DFT results

orthorhombic GeTi2Zr in Cmcm by DFT (r2SCAN) → ΔEf -0.62 eV/atom
half-Heusler BiNiTb by DFT (r2SCAN) → ΔEf -0.78 eV/atom
BaMg2Si2 in I4/mmm by DFT (PBE) → ΔEf -0.35 eV/atom
chalcopyrite AlCuS2 by HSE06+D3 → ΔEf -0.97 eV/atom
rhombohedral BrClHf in R3m by HSE06+D3 → ΔEf -1.54 eV/atom
rhombohedral CaO6Sr3Ti in R-3c by DFT (r2SCAN) → ΔEf -3.23 eV/atom
tetragonal BaK2O2 in P-4m2 by r2SCAN+rVV10 → ΔEf -1.70 eV/atom
trigonal O6PbSn2 in P-31m by r2SCAN+rVV10 → ΔEf -1.57 eV/atom
cubic ordered RhGa0.5Al0.5 in Fm-3m by DFT (r2SCAN) → ΔEf -0.94 eV/atom
trigonal CeMo6Zr2 in P-3m1 by DFT (PBE) → ΔEf -0.01 eV/atom
orthorhombic SiTeTh in Imm2 by r2SCAN+rVV10 → ΔEf -1.05 eV/atom
tetragonal CsInO2 in I-42d by DFT (r2SCAN) → ΔEf -1.68 eV/atom
hexagonal HPt2Sr2 in P-6m2 by DFT (r2SCAN) → ΔEf -0.81 eV/atom
monoclinic Cd4SiTe6 in Cc by r2SCAN+rVV10 → ΔEf -0.39 eV/atom
hexagonal O3W in P6mm by DFT (r2SCAN) → ΔEf -2.29 eV/atom; vs measured: O3W (P21/c): formation enthalpy = -201.45 kcal/mol (298 K, yellow form)
NiAs-type IrSb by DFT (PBE) → ΔEf -0.16 eV/atom
Ca2PtGaC6 in P-6m2 by DFT (r2SCAN) → ΔEf -0.39 eV/atom
monoclinic AlBeC2Sc in P21/m by DFT (r2SCAN) → ΔEf -0.50 eV/atom
tetragonal LiO2Sc in I41/amd by DFT (r2SCAN) → ΔEf -3.25 eV/atom
orthorhombic Lu2PtY in Pnma by BEEF-vdW → ΔEf -0.69 eV/atom
orthorhombic BaSi5Yb4 in Cmcm, no spin by r2SCAN+rVV10 → ΔEf -0.69 eV/atom
orthorhombic Al2LaLuO6 in Pmn21 by r2SCAN+rVV10 → ΔEf -3.65 eV/atom
tetragonal CoGdP2 in P4/nmm by DFT (r2SCAN) → ΔEf -1.08 eV/atom
tetragonal CsIr2Sb2 in I4/mmm by DFT (r2SCAN) → ΔEf -0.40 eV/atom